First-principles data

## Zr3Ir (space group I-42m)
DFT-r2SCAN results
first (lowest) plasmon energy: 15.92 eV
spectral width of the hyperbolic regime: 0.00 eV

## AlAg3Sc4 (space group P4/mmm)
DFT-r2SCAN results
first (lowest) plasmon energy: 11.81 eV
spectral width of the hyperbolic regime: 0.00 eV

## IrAl2 (space group Cmcm)
DFT-r2SCAN results
first (lowest) plasmon energy: 19.31 eV
spectral width of the hyperbolic regime: 0.76 eV

## AlPt2Mg3 (space group Fd-3m)
DFT-r2SCAN results
first (lowest) plasmon energy: 14.77 eV

## τ-boride Ni21B6Sb2
DFT-r2SCAN results
first (lowest) plasmon energy: 18.08 eV

## Au2Al2Sn (space group P63/mmc)
DFT-r2SCAN results
first (lowest) plasmon energy: 13.67 eV
spectral width of the hyperbolic regime: 0.00 eV

## Pd3Te8 (space group R-3)
r2SCAN+rVV10 results
first (lowest) plasmon energy: 17.35 eV

## Fe2CoSn (space group F-43m)
DFT-r2SCAN results
first (lowest) plasmon energy: 15.22 eV

## Ti8C4N (space group R-3m)
DFT-r2SCAN results
first (lowest) plasmon energy: 17.14 eV
spectral width of the hyperbolic regime: 0.00 eV

## PdTe2 (space group C2/m)
r2SCAN+rVV10 results
first (lowest) plasmon energy: 17.23 eV

## AuPdSe4 (space group P2/m)
DFT-r2SCAN results
first (lowest) plasmon energy: 18.69 eV
spectral width of the hyperbolic regime: 0.00 eV

## NbWB (space group Cmcm)
DFT-r2SCAN results
first (lowest) plasmon energy: 23.09 eV
spectral width of the hyperbolic regime: 0.00 eV